Calculated properties

r²SCAN+rVV10 gives MoCl5 adsorbed on a full inhibitor layer of iodoethane (bound by EtI + H* → C2H5* + HI; 4.5 per nm²) on amorphous Al2O3 with 7.2 OH per nm² (1.11 nm² cell) (remark: one patch of a glass that a learned potential made; the slab has a lower form) a nearest-neighbor distance from the molecule's Cl to surface H of 1.94 Å, a nearest-neighbor distance from the molecule's Mo to surface O of 2.04 Å, a Δz of the precursor's Mo from the undisturbed layer's top heavy atom, positive above it of -0.8 Å and an adsorbate net charge from Bader analysis of -0.33 e.